Within r2SCAN molecular dynamics, the recoil ejection of O from the surface of O/W(110) (2×1), θ = 0.5 ML, threefold-hollow adsorption (25° off-normal (outward) kick at a random open azimuth on the outermost O atom, 3-fold O-W bonded to the surface, 1.13 nm² surface cell at 0 K) (remark: not checked against measurements) is found to have an outward kinetic energy left to the O once it has escaped (estimated after a recoil of 8.207 eV) of 0.19 eV, an outward kinetic energy left to the O once it has escaped (estimated after a recoil of 8.779 eV) of 0.62 eV and an outward kinetic energy left to the O once it has escaped (estimated after a recoil of 11.75 eV) of 3.02 eV.